Calculated properties

A (0001)-oriented surface of La4Pt6O19 (space group #164) was studied in r2SCAN, where its ionization potential equals 6.0 eV.

Within r2SCAN+rVV10, ikunolite (Bi4S3) (space group #166) is found to have a net moment of 0.0 μB per atom.

A (331)-oriented surface of Ti2MoFe (space group #225) was studied in r2SCAN, where its work function equals 4.2 eV.

Within r2SCAN, V2W7N10 (space group #127) is found to have a net moment of 0.0 μB per atom.

Within r2SCAN+rVV10, La2Se3 (space group #62) is found to have a bulk modulus of 66 GPa.

A (221)-oriented surface of Mg6Rh (space group #63) was studied in r2SCAN, where its work function equals 3.7 eV.

Hf3VC3N (space group I4132) was studied in r2SCAN, where its density equals 11.47 g/cm³, its energy above competing phases equals 93 meV/atom, its cohesive energy equals 7.59 eV/atom and its states at Fermi level equals 0.25 per eV per atom.

SrCa2O3 (space group #164) was studied in HSE06, where its calculated least direct gap equals 5.31 eV.